Formula	Space group	Theory	Result
La₁₂SnSi₅	Immm	r²SCAN	La 5d orbital occupancy per atom 2.2; occupied La 5d band centre relative to EF -1.45 eV; La 4f orbital occupancy per atom 0.1; occupied La 4f band centre relative to EF -1.22 eV; Sn 5s orbital occupancy per atom 1.4; occupied Sn 5s band centre relative to EF -6.99 eV
Cs3Ge2BO7	C2/c	r²SCAN	non-SOC r2SCAN band gap 4.52 eV
YSnO₂N	P6₃cm	r²SCAN	Y 4d orbital occupancy per atom 1.2; mean energy of the filled yttrium 4d states measured from the valence band edge -2.47 eV; Sn 5s orbital occupancy per atom 0.9; mean energy of the filled tin 5s states measured from the valence band edge -7.29 eV; Sn 5p orbital occupancy per atom 1.1; mean energy of the filled tin 5p states measured from the valence band edge -3.25 eV
LaPtGaSi	Cmcm	r²SCAN	small-sphere absorption in water over the 400–700 nm range 19 μm²/μm³; small-sphere absorption in water over the 700–1350 nm range 6.9 μm²/μm³